Compound	Space group	System	Theory	Result
C4 Ti2 V1 Zr1	Pmmm	-2.4% biaxial strain parallel to (001)	PBEsol	density of states within about 0.2 eV of the Fermi energy 0.308 states/eV per atom
Ge1 Ni2 Si1	P2_1/m	uniaxial [100] strain of +2.4%	LAK	calculated band gap 0.00 eV
Co3 O4 Sr1	Pm-3m	-	HSE06	calculated band gap 0.00 eV
wurtzite MgTe	P6_3mc	-	rSCAN	me* 0.19 m0